First-principles data

At the r2SCAN+rVV10 with HSE06 band edges level, Y3TaO7 (010) covered by CdP2 (100) shows a VBO (film relative to the substrate) of 2.06 eV and a CBO (film relative to the substrate) of -0.885 eV.
According to HSE06 with spin–orbit coupling, the In0.375Ga0.625As0.875Sb0.125/Al0.75Ga0.25As0.1875Sb0.8125 heterojunction, pseudomorphic on InP(001) has a CBO (second layer relative to the first layer) of 0.874 eV, a VBO (first layer relative to the second layer) of -0.192 eV, a computed bandgap of the first layer of 0.502 eV and a computed bandgap of the second layer of 1.18 eV.
According to r2SCAN, V3Cr (R-3m) has a ρ of 6.52 g cm⁻³, an E_compound − E_competing phases of 13 meV/atom, a cohesive energy of 4.36 eV/atom and a N(EF) of 0.81 per eV per atom.
At the r2SCAN level, RuO2/ZnS (001) shows an interface energy of 0.0944 J/m2.
At the r2SCAN+rVV10 level, PtGe (101)/TiSi2 (001) [Cmcm] shows a work of separation of 2.90 J/m2, a closest atomic contact across the interface of 2.31 angstrom and a ΔΦ (film relative to the substrate) of 0.405 eV.
According to r2SCAN, FN3Ta2 (C2/m) has a modulus of rigidity of 57 GPa and a Young modulus of 148 GPa.
At the r2SCAN+rVV10 level, SrO2 (001)/GaAs (100) shows a work of separation of 0.903 J/m2, a closest atomic contact across the interface of 1.82 angstrom and an interface dipole (ID) of -1.34 eV.
At the r2SCAN+rVV10 level, Fm-3m CaO(100) on Pm-3m SrTiO3(100) shows a work of separation of 1.27 J/m2, a closest atomic contact across the interface of 2.14 angstrom and an interface dipole (ID) of -2.45 eV.